Calculations on PtSSe (Se-Pt-S upward) on SnS<sub>2</sub>, AbC AcB stacked heterobilayer (stacking sequence read from the bottom up, capital letters denote anions, lattice-matched by strain) with DFT (LDA) (remark: not checked against measurements) yield a valence band maximum with respect to the top-surface vacuum level of -6.479 eV and a conduction band edge with respect to the vacuum level above the slab of -5.951 eV.
Calculations on a bilayer of MoSiGeN4 (N-Ge-N-Mo-N-Si-N from the bottom) on WSi2N4 in AbBcBbA CaAbAaC stacking (stacking sequence read from the bottom up, capital letters denote anions, lattice-matched by strain) with rev-vdW-DF2 with spin-orbit coupling (remark: not checked against measurements) yield a VBM at Γ relative to the vacuum level above of -4.811 eV, a VBM weight on layer 1 from the bottom of 98 %, a VBM weight on layer 2 from the bottom of 2 %, an E<sub>C</sub>(K) − E<sub>vac</sub>,top of -3.957 eV, a contribution of layer 1 from the bottom to the conduction band minimum of 0.00 % and a contribution of layer 2 from the bottom to the conduction band minimum of 100 %.
Calculations on the NbOI<sub>2</sub>-type ZrOF<sub>2</sub> monolayer (relaxed from a polar start) with HSE06 on r2SCAN+rVV10 geometries (remark: not checked against measurements; it has no polar well; another form is lower than the polar one) yield a VBM at Γ relative to the vacuum level above of -8.038 eV and a Γ-valley conduction band edge E<sub>c</sub> relative to the vacuum level on the upper side of -2.920 eV.
With HSE06 on r2SCAN+rVV10 geometries, we obtain for a SnSSe/ZrS<sub>2</sub> van der Waals bilayer in AbC AbC stacking, upper SnSSe layer with Se facing ZrS<sub>2</sub>, S facing vacuum and Sn in between (stacking sequence read from the bottom up, capital letters denote anions, lattice-matched by strain) (remark: not checked against measurements) a VBM at Γ relative to the vacuum level above of -6.822 eV, a VBM weight on layer 1 from the bottom of 0.00 %, a VBM weight on layer 2 from the bottom of 100 %, a conduction band minimum at M relative to the top vacuum level of -5.417 eV, a contribution of layer 1 from the bottom to the conduction band minimum of 86 % and a contribution of layer 2 from the bottom to the conduction band minimum of 14 %.
Calculations on an SnS-type monolayer of SnGeTe2 (Ge and Te above, Sn and Te below) (relaxed from a polar start) with DFT (LDA) (remark: not checked against measurements) yield a valence band maximum with respect to the top-surface vacuum level of -4.397 eV and a conduction band edge with respect to the vacuum level above the slab of -3.766 eV.
Calculations on an AbC–AbbA-stacked parallel van der Waals heterobilayer of GaSe-type AlS on PtS<sub>2</sub> (stacking sequence read from the bottom up, capital letters denote anions, lattice-matched by strain) with DFT (LDA) (remark: not checked against measurements) yield a valence band maximum with respect to the top-surface vacuum level of -5.853 eV and a conduction band edge with respect to the vacuum level above the slab of -4.405 eV.
With DFT (LDA), we obtain for 1L PbGeSSe (SnS-type, top Ge/S, bottom Pb/Se) (relaxed from a polar start) (remark: not checked against measurements) a valence band maximum with respect to the top-surface vacuum level of -5.284 eV and a conduction band edge with respect to the vacuum level above the slab of -4.331 eV.
With optB86b-vdW, we obtain for a PtSSe (S-Pt-Se from the bottom) on GaS bilayer in AbbA CaB stacking (stacking sequence read from the bottom up, capital letters denote anions, lattice-matched by strain) (remark: not checked against measurements) a valence band maximum with respect to the top-surface vacuum level of -5.356 eV and a conduction band edge with respect to the vacuum level above the slab of -4.234 eV.
Calculations on a parallel bilayer of GaSe-type InTe in AbbA BccB stacking (site order: bottom to top, uppercase = anion) with HSE06 on r2SCAN+rVV10 geometries (remark: not checked against measurements) yield a VB maximum position w.r.t. the vacuum above the slab (at 0.12 of the Γ→K segment) of -5.501 eV, a VBM weight on layer 1 from the bottom of 49 %, a VBM weight on layer 2 from the bottom of 51 %, a Γ-valley conduction band edge E<sub>c</sub> relative to the vacuum level on the upper side of -3.768 eV, a contribution of layer 1 from the bottom to the conduction band minimum of 50 % and a contribution of layer 2 from the bottom to the conduction band minimum of 50 %.
Calculations on a bilayer of GaSe-type GaInS2 (S-In-Ga-S from the bottom) on PtSe2 in AbC AbbA stacking (stacking sequence read from the bottom up, capital letters denote anions, lattice-matched by strain) with r2SCAN+rVV10 (remark: not checked against measurements) yield a VB maximum position w.r.t. the vacuum above the slab (at 0.25 of the Γ→K segment) of -5.426 eV, a VBM weight on layer 1 from the bottom of 82 %, a VBM weight on layer 2 from the bottom of 18 %, a conduction-band minimum E<sub>CBM</sub> at fractional position 0.48 along Γ→M, with the vacuum level above set to zero of -3.883 eV, a contribution of layer 1 from the bottom to the conduction band minimum of 94 % and a contribution of layer 2 from the bottom to the conduction band minimum of 6 %.
With HSE06 on r2SCAN+rVV10 geometries, we obtain for single-layer HfSe<sub>2</sub> stacked on polar single-layer CuBiP<sub>2</sub>Se<sub>6</sub> (√3×√3/1×1 supercell, twist angle 30°, polar layer strained to match, its polarization pointing away from HfSe<sub>2</sub>, which is on its Cu-free side) (remark: not checked against measurements) an E<sub>VBM</sub> referred to the vacuum level above, at Γ after zone folding into the supercell BZ of -6.111 eV, a VBM weight on layer 1 from the bottom of 0.00 %, a VBM weight on layer 2 from the bottom of 100 %, a conduction-band minimum referenced to the vacuum level above the slab, at M (folded supercell BZ) of -4.814 eV, a contribution of layer 1 from the bottom to the conduction band minimum of 1 % and a contribution of layer 2 from the bottom to the conduction band minimum of 99 %.
With DFT (LDA), we obtain for a bilayer of SnSSe (S-Sn-Se from the bottom) on SnSSe (Se-Sn-S from the bottom) in AcB CaB stacking (site order: bottom to top, uppercase = anion) (remark: not checked against measurements) a valence band maximum with respect to the top-surface vacuum level of -6.139 eV and a conduction band edge with respect to the vacuum level above the slab of -5.428 eV.
Calculations on a 6-layer stack of WSe2 in AbA BcB AbA CaC AbA BcB stacking (sites lettered from the bottom, anions in capitals) with HSE06 on r2SCAN+rVV10 geometries (remark: not checked against measurements) yield a VBM at Γ relative to the vacuum level above of -5.268 eV, a VBM weight on layer 1 from the bottom of 7 %, a VBM weight on layer 2 from the bottom of 30 %, a VBM weight on layer 3 from the bottom of 32 %, a VBM weight on layer 4 from the bottom of 19 % and a VBM weight on layer 5 from the bottom of 10 %.
Calculations on a heterobilayer of antiparallel GaSe-type AlSe stacked on ZrS<sub>2</sub> in the AbC BaaB configuration (stacking sequence read from the bottom up, capital letters denote anions, lattice-matched by strain) with rev-vdW-DF2 with spin-orbit coupling (remark: not checked against measurements) yield a VB maximum position w.r.t. the vacuum above the slab (at 0.28 of the Γ→K segment) of -6.029 eV, a VBM weight on layer 1 from the bottom of 12 %, a VBM weight on layer 2 from the bottom of 88 %, a conduction band minimum at M relative to the top vacuum level of -5.403 eV, a contribution of layer 1 from the bottom to the conduction band minimum of 99 % and a contribution of layer 2 from the bottom to the conduction band minimum of 1 %.
Calculations on double-layer WSSe with AbA BcB stacking order and Se-terminated outer surfaces (planes Se, W, S, S, W, Se) (biaxial strain ε = +2%, site order: bottom to top, uppercase = anion) with HSE06 on r2SCAN+rVV10 geometries (remark: not checked against measurements) yield a VBM at Γ relative to the vacuum level above of -4.873 eV, a VBM weight on layer 1 from the bottom of 47 %, a VBM weight on layer 2 from the bottom of 53 %, an E<sub>C</sub>(K) − E<sub>vac</sub>,top of -3.709 eV, a contribution of layer 1 from the bottom to the conduction band minimum of 100 % and a contribution of layer 2 from the bottom to the conduction band minimum of 0.00 %.
Calculations on a bilayer of HfSSe (S-Hf-Se from the bottom) on HfSSe (Se-Hf-S from the bottom) in AcB CaB stacking (site order: bottom to top, uppercase = anion) with r2SCAN+rVV10 (remark: not checked against measurements) yield a VBM at Γ relative to the vacuum level above of -6.144 eV, a VBM weight on layer 1 from the bottom of 40 %, a VBM weight on layer 2 from the bottom of 60 %, a conduction band minimum at M relative to the top vacuum level of -5.051 eV, a contribution of layer 1 from the bottom to the conduction band minimum of 66 % and a contribution of layer 2 from the bottom to the conduction band minimum of 34 %.
With optB86b-vdW, we obtain for the AbC AcB-stacked antiparallel heterobilayer of CdI<sub>2</sub>-type ZnBr<sub>2</sub> (top) and SnS<sub>2</sub> (bottom) (stacking sequence read from the bottom up, capital letters denote anions, lattice-matched by strain) (remark: not checked against measurements) a valence band maximum with respect to the top-surface vacuum level of -6.816 eV and a conduction band edge with respect to the vacuum level above the slab of -5.282 eV.
Calculations on NbOI<sub>2</sub>-structured NbOI<sub>2</sub> in the monolayer limit (uniaxially strained by +4% along the M–O chains, halogen-bridged direction fixed, relaxation started from a polar structure) with PBEsol with spin-orbit coupling (remark: not checked against measurements) yield a valence band maximum relative to the vacuum above (at X) of -5.219 eV and an E<sub>C</sub>(Y) − E<sub>vac</sub>,top of -4.157 eV.
With HSE06 on r2SCAN+rVV10 geometries, we obtain for a bilayer of GaSe-type GaInS2 (S-Ga-In-S from the bottom) on GaSe-type GaInS2 (S-In-Ga-S from the bottom) in AbbA BccB stacking (site order: bottom to top, uppercase = anion) (remark: not checked against measurements) a VB maximum position w.r.t. the vacuum above the slab (at 0.14 of the Γ→K segment) of -6.848 eV, a VBM weight on layer 1 from the bottom of 51 %, a VBM weight on layer 2 from the bottom of 49 %, a Γ-valley conduction band edge E<sub>c</sub> relative to the vacuum level on the upper side of -4.352 eV, a contribution of layer 1 from the bottom to the conduction band minimum of 48 % and a contribution of layer 2 from the bottom to the conduction band minimum of 52 %.
With PBEsol with spin-orbit coupling, we obtain for an SnS-type monolayer of Sn<sub>2</sub>STe (Sn and S above, Sn and Te below) (relaxed from a polar start) (remark: not checked against measurements) a valence band maximum relative to the vacuum above, at 0.78 of the way from Γ to X of -4.060 eV and a conduction band minimum relative to the vacuum above (at 0.16 of the way from X to S) of -3.483 eV.
Calculations on monolayer boron phosphide on a polar monolayer of α-In2Se3-type Ga2Se3 (2×2 on √3×√3 cells, rotated by 30°, the polar layer strained to fit, the polar layer's dipole away from boron phosphide, which lies on its sixfold side) with rev-vdW-DF2 (remark: not checked against measurements) yield a valence band maximum with respect to the top-surface vacuum level of -5.362 eV and a conduction band edge with respect to the vacuum level above the slab of -4.728 eV.
With HSE06 on r2SCAN+rVV10 geometries, we obtain for a parallel bilayer of MoSi2N4 in AbBcBbA BcCaCcB stacking (under a vertical pressure of 2 GPa, sites lettered from the bottom, anions in capitals) (remark: not checked against measurements) a VBM at Γ relative to the vacuum level above of -5.631 eV, a VBM weight on layer 1 from the bottom of 94 %, a VBM weight on layer 2 from the bottom of 6 %, an E<sub>C</sub>(K) − E<sub>vac</sub>,top of -3.474 eV, a contribution of layer 1 from the bottom to the conduction band minimum of 0.00 % and a contribution of layer 2 from the bottom to the conduction band minimum of 100 %.
With HSE06 on r2SCAN+rVV10 geometries, we obtain for AbbA BccB stacking of GaSe-type In<sub>2</sub>SeTe (Te-In-In-Se from the bottom) on GaSe-type In<sub>2</sub>SeTe (Se-In-In-Te from the bottom) (site order: bottom to top, uppercase = anion) (remark: not checked against measurements) a VB maximum position w.r.t. the vacuum above the slab (at 0.19 of the Γ→K segment) of -5.953 eV, a VBM weight on layer 1 from the bottom of 48 %, a VBM weight on layer 2 from the bottom of 52 %, a Γ-valley conduction band edge E<sub>c</sub> relative to the vacuum level on the upper side of -4.375 eV, a contribution of layer 1 from the bottom to the conduction band minimum of 52 % and a contribution of layer 2 from the bottom to the conduction band minimum of 48 %.
With rev-vdW-DF2 with spin-orbit coupling, we obtain for a bilayer van der Waals heterostructure of MgCl<sub>2</sub> on ZrS<sub>2</sub> in the antiparallel AbC BaC configuration (stacking sequence read from the bottom up, capital letters denote anions, lattice-matched by strain) (remark: not checked against measurements) a VBM at Γ relative to the vacuum level above of -6.455 eV, a VBM weight on layer 1 from the bottom of 100 %, a VBM weight on layer 2 from the bottom of 0.00 %, a conduction band minimum at M relative to the top vacuum level of -5.420 eV, a contribution of layer 1 from the bottom to the conduction band minimum of 100 % and a contribution of layer 2 from the bottom to the conduction band minimum of 0.00 %.
With optB86b-vdW, we obtain for a parallel bilayer of Sb2Te3 in AbCaB AbCaB stacking (site order: bottom to top, uppercase = anion) (remark: not checked against measurements) a valence band maximum with respect to the top-surface vacuum level of -4.887 eV and a conduction band edge with respect to the vacuum level above the slab of -4.408 eV.
Calculations on an SnS-type monolayer of SiSe (relaxed from a polar start) with DFT (LDA) (remark: not checked against measurements; another form is lower than the polar one) yield a valence band maximum with respect to the top-surface vacuum level of -4.017 eV and a conduction band edge with respect to the vacuum level above the slab of -3.690 eV.
With DFT (LDA), we obtain for a bilayer of H-WSTe (S-W-Te from the bottom) in AbA BaB stacking (site order: bottom to top, uppercase = anion) (remark: not checked against measurements; rough, as the gap is nearly or fully closed) a valence band maximum with respect to the top-surface vacuum level of -3.437 eV and a conduction band edge with respect to the vacuum level above the slab of -3.295 eV.
With r2SCAN+rVV10, we obtain for PtSSe (Se-Pt-S upward) on ZrS<sub>2</sub>, AbC AcB stacked heterobilayer (stacking sequence read from the bottom up, capital letters denote anions, lattice-matched by strain) (remark: not checked against measurements) a VB maximum position w.r.t. the vacuum above the slab (at 0.41 of the Γ→K segment) of -6.667 eV, a VBM weight on layer 1 from the bottom of 1 %, a VBM weight on layer 2 from the bottom of 99 %, a conduction band minimum at M relative to the top vacuum level of -6.043 eV, a contribution of layer 1 from the bottom to the conduction band minimum of 99 % and a contribution of layer 2 from the bottom to the conduction band minimum of 1 %.
With HSE06 on r2SCAN+rVV10 geometries, we obtain for a bilayer of GaSe-type GaInS2 (S-In-Ga-S from the bottom) on SnS2 in AbC BccB stacking (stacking sequence read from the bottom up, capital letters denote anions, lattice-matched by strain) (remark: not checked against measurements) a VB maximum position w.r.t. the vacuum above the slab (at 0.28 of the Γ→K segment) of -6.623 eV, a VBM weight on layer 1 from the bottom of 14 %, a VBM weight on layer 2 from the bottom of 86 %, a conduction band minimum at M relative to the top vacuum level of -4.560 eV, a contribution of layer 1 from the bottom to the conduction band minimum of 98 % and a contribution of layer 2 from the bottom to the conduction band minimum of 2 %.
With rev-vdW-DF2, we obtain for a bilayer of GaSe-type GaInTe2 (Te-Ga-In-Te from the bottom) on GaSe-type GaInTe2 (Te-In-Ga-Te from the bottom) in AbbA CbbC stacking (sites lettered from the bottom, anions in capitals) (remark: not checked against measurements) a valence band maximum with respect to the top-surface vacuum level of -5.154 eV and a conduction band edge with respect to the vacuum level above the slab of -4.461 eV.
Calculations on a bilayer of GaSe-type GaInS2 (S-In-Ga-S from the bottom) on ZrS2 in AbC AbbA stacking (sites lettered from the bottom, anions in capitals, strained to a common lattice) with HSE06 on r2SCAN+rVV10 geometries (remark: not checked against measurements) yield a VB maximum position w.r.t. the vacuum above the slab (at 0.24 of the Γ→K segment) of -6.552 eV, a VBM weight on layer 1 from the bottom of 26 %, a VBM weight on layer 2 from the bottom of 74 %, a conduction band minimum at M relative to the top vacuum level of -4.649 eV, a contribution of layer 1 from the bottom to the conduction band minimum of 99 % and a contribution of layer 2 from the bottom to the conduction band minimum of 1 %.
With HSE06 on r2SCAN+rVV10 geometries, we obtain for an AbC AbC parallel bilayer of CdI<sub>2</sub>-structured ZnCl<sub>2</sub> (site order: bottom to top, uppercase = anion) (remark: not checked against measurements) a valence band maximum at 0.22 of the way from Γ to M relative to the upper vacuum level of -8.750 eV, a VBM weight on layer 1 from the bottom of 50 %, a VBM weight on layer 2 from the bottom of 50 %, a Γ-valley conduction band edge E<sub>c</sub> relative to the vacuum level on the upper side of -2.720 eV, a contribution of layer 1 from the bottom to the conduction band minimum of 50 % and a contribution of layer 2 from the bottom to the conduction band minimum of 50 %.